orthorhombic Cs2Ag4BrCl5 (Amm2, orthorhombic) | DFT-r2SCAN | mean separation ⟨d⟩ between chlorine and its 2 closest neighbors 2.576 angstrom
monoclinic KMgSbBr4Cl2 (C2, monoclinic) | DFT-HSE06 | mean separation ⟨d⟩ between chlorine and its 2 closest neighbors 2.601 angstrom | mean separation ⟨d⟩ between bromine and its 2 closest neighbors 2.747 angstrom
monoclinic Zr4I8Br3Cl (Cm, monoclinic) | HSE06+D3 | mean separation ⟨d⟩ between chlorine and its 2 closest neighbors 2.523 angstrom | mean separation ⟨d⟩ between bromine and its 2 closest neighbors 2.669 angstrom
orthorhombic Cs2Ca2H2ClF3 (Fmmm, orthorhombic) | DFT-HSE06 | mean separation ⟨d⟩ between chlorine and its 2 closest neighbors 2.721 angstrom